protolytic ligand substitution of WF6(g) with CH3CH(CH3)OH(g) that produces W(CH3CH(CH3)O)F5(g) and releases HF(g)
functional: ωB97M-V//ωB97X-D3(BJ)
Eckart-barrier tunneling enhancement factor at the highest saddle point at 100 °C: 1.1
Eckart-barrier tunneling enhancement factor at the highest saddle point at 200 °C: 1.1
Eckart-barrier tunneling enhancement factor at the highest saddle point at 300 °C: 1
Eckart-barrier tunneling enhancement factor at the highest saddle point at 400 °C: 1

the reaction Mo((CH3)3CN)2(N(CH3)2)2* + O* → Mo((CH3)3CN)2(CH3NCH2)(N(CH3)2)* + OH* on Mo(111)
functional: optB88-vdW//rev-vdW-DF2
remark: this method puts whole depositions too far uphill
reaction energy E_rxn, non-interacting separate adsorbates: -0.18 eV

Ru(0001) slab with an ordered (2×2) overlayer of O adatoms in threefold hcp positions (¼ monolayer), C atom (in C3H9Si; bonded to 3 H and Si; one of 3 alike) of the adsorbed product of the step SiMe3(NMe2) → SiMe3* + NMe2*, surface coverage 0.99 nm⁻²
functional: r2SCAN ΔSCF on r2SCAN+rVV10 geometries
remark: its lab check passed, but had no case like this; the product may have lower forms; the hole is probably overscreened in this small cell
E_B(C 1s) (E_F = 0, calibrated to one experimental line): 284.13 eV

Σ99 (557)[1-10] STGB in FCC aluminum
functional: RPBE
remark: not checked against measurements
separation work: 1.24 J m-2

amorphous In-Ga-Zn-O (In:Ga:Zn = 2:1:3), O atom (of those within 4 Å) whose 1s level changes most at interstitial H (charge -1)
functional: HSE06 on r2SCAN geometries
remark: such values missed their lab check; a learned potential made the glass; some sites aren't minima in HSE06; some sites include a lasting rearrangement of the glass; most sites probably have a lower form
average magnitude of C_Q = e²qQ/h for ¹⁷O across 8 sites: 3.72 MHz
¹⁷O NMR quadrupolar coupling magnitude abs(C_Q), lowest of 8 sites: 1.94 MHz
maximum absolute nuclear quadrupole coupling constant C_Q of oxygen-17 among 8 sites: 5.44 MHz
SD (1σ) of abs(C_Q) for ¹⁷O over 8 sites: 1.25 MHz

low quartz (silicon(IV) oxide), (B_Si + C_Si) complex, charge 0, C1 symmetry, atom: the defect's C, with 3 O as neighbours
functional: r²SCAN
Einstein frequency along the stiffest axis (all other atoms fixed): 1467 cm⁻¹
Einstein wavenumber along the intermediate principal axis (all other atoms fixed): 1067 cm⁻¹
Einstein-oscillator wavenumber ν̃_E for one atom vibrating along its axis of smallest force constant in an otherwise rigid lattice: 693 cm⁻¹

gas-phase dissociation Si(CH2tBu)(OMe)3 → Si(CH2tBu)(OMe)2 + OCH3
functional: PBE0-D3(BJ)//ωB97X-D3(BJ)
remark: not checked against measurements
BDE(0 K): 4.93 eV

gas-phase dissociative electron attachment e⁻ + ZrCl2(OtBu) → ZrCl2 + OtBu⁻
functional: PBE0-D3(BJ)//ωB97X-D3(BJ)
remark: not checked against measurements
thermodynamic energy threshold E_thr at 0 K: 3.59 eV

gas-phase conversion of AlCl3 to Al(SiH3)Cl2 via silylation by Si2H6 with release of SiH3Cl
functional: transition-state theory with Eckart tunneling on ωB97M-V//ωB97X-D3(BJ)
remark: not checked against measurements; part of the path wasn't followed, so the barrier may be higher
base-10 logarithm of the high-pressure-limit probability of reaction per collision at 100 °C: -20.9
base-10 logarithm of the high-pressure-limit probability of reaction per collision at 200 °C: -17.6
base-10 logarithm of the high-pressure-limit probability of reaction per collision at 300 °C: -15.3
base-10 logarithm of the high-pressure-limit probability of reaction per collision at 400 °C: -13.8

non-crystalline In-Zn oxide of metal composition In:Zn = 5:1, H atom (neighbours Zn at 1.75 Å (which has 4 O), In at 2.10 Å (4 O); nearest O at 2.29 and 2.43 Å) at interstitial H (charge 0; as H on metal; nearest metals Zn at 1.7 Å, In at 2.1 Å, In at 3.0 Å, In at 3.1 Å and In at 3.2 Å)
functional: LAK on r2SCAN geometries
remark: a learned potential made the glass; the structure isn't a minimum in HSE06; this form is never the stable one in HSE06
¹H Fermi contact hyperfine coupling: 613 MHz
¹H A-tensor principal value (smallest by absolute value): 612 MHz
¹H hyperfine coupling tensor principal component (intermediate in magnitude): 613 MHz
largest-magnitude eigenvalue of the ¹H hyperfine matrix: 615 MHz

clean 2×1-reconstructed Si(001) surface, band of the Si-Si stretch of SiH3 bonded to Si (mixed with the motion of the slab's own bonds; one mode per cell) at the reacting site after the step SiH4(g) → SiH3* + H* (at the two atoms of one dimer (bare Si and bare Si)), in-plane cell area of 2.4 nm²
functional: rev-vdW-DF2
remark: the product may have lower forms
harmonic vibrational wavenumber ν̃: 448 cm⁻¹

gas-phase abstraction from ZrF4 by atomic hydrogen to form ZrF3 and HF
functional: transition-state theory with Eckart tunneling on ωB97M-V//ωB97X-D3(BJ)
remark: not checked against measurements
log10 of the high-pressure-limit rate constant (cm³ molecule⁻¹ s⁻¹) at 100 °C: -23.1
log10 of the high-pressure-limit rate constant (cm³ molecule⁻¹ s⁻¹) at 200 °C: -20.3
log10 of the high-pressure-limit rate constant (cm³ molecule⁻¹ s⁻¹) at 300 °C: -18.5
log10 of the high-pressure-limit rate constant (cm³ molecule⁻¹ s⁻¹) at 400 °C: -17.2

rutile TiO2, (101) film clamped to the lattice of IrO2, space group P21/c, the ideal rutile cell's axes
functional: PBEsol on r2SCAN+rVV10 geometries
remark: this method missed its lab check
optical relative permittivity parallel to a: 7.59
ε_∞ (E ∥ b): 7.33
optical dielectric constant along the c axis: 8.81

a free-standing (001) film of 6 cation layers cut from anatase (I41/amd) TiO2, at +2% biaxial strain, bare
functional: r2SCAN+rVV10
remark: this method missed its lab check
percentage change from bulk in the separation of cation layers 1 and 2 (labelled from the surface inwards, mean of upper and lower faces): -2.9 %
percentage change from bulk in the separation of cation layers 2 and 3 (labelled from the surface inwards, mean of upper and lower faces): 0.5 %
percentage change from bulk in the separation of cation layers 3 and 4 (labelled from the surface inwards, mean of upper and lower faces): 0.0 %

indium monoarsenide, point defect Te_As
functional: HSE06 + a hydrogenic model with r2SCAN's band mass
remark: spin-orbit coupling matters here, and is left out; this method missed its lab check
(+1/0) charge transition level above the VBM: 0.43 eV
(+1/0) charge transition level below the CBM: 0.00 eV

wurtzite-phase Al0.67Sc0.33N in which 2.08% vacancies on the cation sublattice are compensated by 2.08% vacancies on the nitrogen sublattice, zero stress, one Al31Sc16N47 SQS supercell, coherent switching path through the planar layered-hexagonal structure
functional: r2SCAN+rVV10
spontaneous polarisation along c, taken as half the switched charge: 97.2 μC cm⁻²
mean anion–cation relative displacement: 0.940 angstrom
average effective charge carried by an anion during switching: -3.04 e

isolated neutral Ge–Ir atom pair, classical trajectories on the repulsive branch of the lowest potential curve found, Ir impinging on stationary Ge, laboratory impact energy
functional: scalar-relativistic r2SCAN
remark: not checked against measurements
nuclear stopping cross section at 365 eV: 665 eV Å²
nuclear stopping cross section at 1094 eV: 1310 eV Å²
nuclear stopping cross section at 3647 eV: 2480 eV Å²
nuclear stopping cross section at 10940 eV: 4180 eV Å²

nitrogen substituting for oxygen in amorphous indium gallium zinc oxide (In:Ga:Zn = 4:1:1), O site, originally CN = 4 with r(O–In) = 2.05, 2.18, 2.26, 2.46 Å
functional: HISS
remark: a learned potential made the glass; not checked against measurements, and a related check on crystals missed; one site in one model
(+1/-1) charge transition level below the CBM: 0.84 eV
(+1/-1) charge transition level above the VBM: 2.26 eV

gas-phase reaction Al(CH3)3 + Si(OH)(CH3)(OSiH3)2 → Al(OSi(CH3)(OSiH3)2)(CH3)2 + CH4, second reactant: a molecular model of a silanol beside a methyl; surface modeled: a low-k organosilicate
functional: ωB97X-D3(BJ)
remark: the new group bends back onto the metal, which a surface may not allow
r(Al–O) for the bond formed in the first product: 1.73 angstrom
Al-O Mayer BO (bond formed, product 1): 1.01
Hirshfeld partial charge on the Al atom of the first product: 0.55 e

missing oxygen atom in amorphous In-Zn oxide with an In-to-Zn atomic ratio of 1:3, 153-atom supercell, sample 4, E_F at the CBM, referenced to ½O2
functional: HSE06 (relaxed in HSE06)
remark: a learned potential made the glass; not checked against measurements
formation energy of the most stable site plus percolation barrier for migration, charge +2: 3.28 eV

Ca-doped antipolar orthorhombic Pbca Hf0.5Zr0.5O2 with 3.12% Ca on the cation sites and 1.56% charge-compensating O vacancies on the O sites, epitaxial constraint: polar phase (111), biaxial strain 0%, orientation of lowest energy for this phase, 1 SQS, Zr16Hf15CaO63
functional: r2SCAN+rVV10
effective coordination number around Ca: 6.0
average bond distance of Ca to its bonded neighbors: 2.306 angstrom
effective coordination number around Hf: 6.7
average bond distance of Hf to its bonded neighbors: 2.130 angstrom
effective coordination number around Zr: 6.7
average bond distance of Zr to its bonded neighbors: 2.150 angstrom

gallium monoarsenide, point defect B_i, defects of charge +1, ignoring scattering from mobile carriers
functional: HSE06 (partly with r2SCAN force constants) + T-matrix and Boltzmann transport
remark: the same calculation in r2SCAN missed its lab check on dopants that give free carriers; the defect's scattering is probably a little low; from a small supercell, whose images affect the defect strongly
κ_ph (T = 300 K, n_def = 1 × 10¹⁷ cm⁻³): 46.1 W/(m K)
κ_ph (T = 300 K, n_def = 1 × 10¹⁸ cm⁻³): 45.3 W/(m K)
κ_L at 300 K with 1 × 10¹⁹ defects/cm³: 39.8 W/(m K)
lattice contribution to the thermal conductivity at 300 K with 1 × 10²⁰ defects per cm³: 23.7 W/(m K)
κ_ph (T = 300 K, n_def = 1 × 10²¹ cm⁻³): 10.1 W/(m K)

aqueous [Ni(NCS)(H2O)5]⁺, octahedral, triplet, ligand bound by 1 N; ligand, in any protonation state: thiocyanate
functional: ωB97M-V/SMD//B3LYP-D4 with no outer waters
HOMO energy: -8.625 eV
LUMO level (possibly a diffuse orbital): 0.402 eV
solvation energy ΔE_solv in implicit solvent: -378.8 kJ mol⁻¹
dipole moment relative to the centre of mass: 16.61 D

aqueous conversion of [Ge(C2H4NO2)(OH)3(H2O)] (distorted octahedral, singlet, ligand bound by 1 amine N and 1 carboxyl O) to [Ge(C2H4NO2)(OH)3] (trigonal bipyramidal, singlet, ligand bound by 1 amine N and 1 carboxyl O), balanced by liquid water; ligand, in any protonation state: glycinate
functional: LC-ωPBE-D3(BJ)/SMD//B3LYP-D4 with no outer waters
remark: not checked against measurements
standard Gibbs energy change at 25 °C: -17.7 kJ mol⁻¹